At the PBEsol0 level, tetragonal BaTiO3 (space group P4mm, No. 99) (biaxial ε_∥ = -0.8%, (110) plane) shows a calculated minimum vertical band gap of 4.221 eV. Measurements on unstrained BaTiO3 (tetragonal, P4mm) find a smallest direct gap of 3.13 eV (single crystal, 298 K, from k^2 extrapolation, optical absorption edge). According to HSE06, Pb2Sn8Se5Te5 (space group Cm, No. 8) (biaxial ε_∥ = -0.8%, (001) plane) has a calculated minimum vertical band gap of 0.326 eV. At the r2SCANh level, layered LiCoO2 (+1.5% axial strain in the [0001] direction) shows a calculated minimum vertical band gap of 3.242 eV. At the GW (G₀W₀@PBE) level, HfZrS2Se2 (space group Pm, No. 6) (+1.6% axial strain in the [010] direction) shows a calculated minimum vertical band gap of 1.270 eV. According to HSE06, Pb2Ti4O9F2 (space group C2/m, No. 12) has a calculated minimum vertical band gap of 4.063 eV. According to HSE06, CaPbS2 (space group R-3m, No. 166) has a calculated minimum vertical band gap of 2.397 eV. At the r2SCAN level, Sc2LuAlO6 (space group P-6m2, No. 187) (at p = 1.5 GPa) shows a calculated minimum vertical band gap of 4.162 eV. At the PBE level, zinc-blende CdTe (space group F-43m, No. 216) shows a calculated minimum vertical band gap of 0.581 eV. Experimentally, it has a band gap of 1.5 eV (zinc blende). At the PBEsol level, InGaAlN3 (space group Cm, No. 8) (biaxial ε_∥ = -0.5%, (001) plane) shows a calculated minimum vertical band gap of 1.288 eV. According to HSE03, SrPbTi2O6 (space group P4/mmm, No. 123) (biaxial ε_∥ = -1%, (001) plane) has a calculated minimum vertical band gap of 3.087 eV. According to PBE0@PBE, ZrSiO4 (space group Pmma, No. 51) has a calculated minimum vertical band gap of 6.704 eV. At the LAK level, fluorite-type RuO2 shows a calculated minimum vertical band gap of 1.647 eV. According to HSE06@PBE, WMo3O12 (space group Pm, No. 6) (biaxial ε_∥ = +1.5%, (001) plane) has a calculated minimum vertical band gap of 4.119 eV. According to LAK, ZrGeO4 (space group I41/a) has a calculated minimum vertical band gap of 4.751 eV. According to WC, Na6SbBi (space group P-6m2, No. 187) (-1% axial strain in the [0001] direction) (remark: doubtful: the gap is so narrow that the bands may be crossed or inverted) has a calculated minimum vertical band gap of 0.109 eV. At the GW (G₀W₀@PBE) level, SeS2 (space group C2) (-1% biaxial strain in the (010) plane) shows a calculated minimum vertical band gap of 2.529 eV.